Simulation summary

Ti4Mo2Si5 (C2/c) by PBEsol => density of states within about 0.4 eV of the Fermi level 0.508 states/eV per atom
Ga4IrLa2Pt3 (P-4m2, #115), neutral lanthanum-site vacancy (V_La), 30-atom host supercell, chemical potentials taken from the elemental phases by PET-OMAD-S (machine-learned potential) => formation energy 3.95 eV
Hg2OCl (P-1), Cd substituting for Hg (2-fold site), 1 in 16 by DD-PBE0 => calculated widest gap near the Fermi level 2.782 eV, calculated gap between filled and empty levels 2.782 eV
Li2CaBr4 (C2/m), (110) surface, 12.1 Å film by r²SCAN+D3(BJ) => ionization potential 7.31 eV
Hf4ZrSe6Te4 (P3m1), neutral Se interstitial, 45-atom cell, from the pure elements by rVV10 => formation energy 1.45 eV
CdSn5O6 (Pm), sheet, 2 layers by rev-vdW-DF2 (remark: doubtful) => ionization potential 4.21 eV
MoSiV2 (P4_2/mmc, #131) by PBEsol (remark: doubtful: the average over energy may be far from the value at the Fermi level itself, and can even change the other way) => density of states within about 0.4 eV of the Fermi level 0.796 states/eV per atom
Cs2H6Si (P-3m1, #164) by PET-MAD-S 1.6 (machine-learned potential) (remark: doubtful: it relaxed to a cell whose proportions differ from the given one's by over 8%) => shear modulus (Hill average) 11.52 GPa, Young's modulus (Hill average) 28.10 GPa, elastic constant C11 44.03 GPa, elastic constant C12 12.06 GPa, elastic constant C13 7.33 GPa, elastic constant C33 20.51 GPa
Ga2In3P4Sb(010) (Cm, #8), film thickness 8.2 Å by TM (remark: doubtful: it includes the strain energy of another functional's geometry) => surface energy 0.66 J/m2
HfInPd6 (P4/mmm, #123), neutral indium-on-palladium antisite (In_Pd) (next to 4 In and 8 Pd), 32-atom host supercell by r²SCAN+SOC => density of states within about 0.4 eV of the Fermi level 0.186 states/eV per atom
AgF4Pd(001) (P2_1/c, #14), film thickness 11.2 Å by HSE06 => calculated smallest direct gap 0.748 eV
Te3V (P2_1/m, #11), 2D sheet, 2 monolayers by optPBE-vdW => cleavage energy 0.44 J/m2
Cu8PdSc3 (P3m1, #156), neutral scandium-site vacancy (V_Sc) (next to 12 Cu, 3 Pd and 1 Sc), 36-atom host supercell, chemical potentials taken from the elemental phases by HSE06 (remark: doubtful: it includes the strain energy of another functional's geometry) => formation energy 3.15 eV
ordered Ta0.5Nb0.5C (P-6m2, #187), nitrogen-on-carbon substitution (N_C) (next to 3 Nb and 2 Ta), 1 of 16 replaced by r2SCAN => substitution energy -1.09 eV
ordered W0.5Mo0.5(010) (Cmme, #67), film thickness 4.5 Å by PBEsol => surface energy 3.21 J/m2
BiCsNa2(10-10) (P-3m1, #164), film thickness 9.7 Å by LDA => calculated band gap 0.00 eV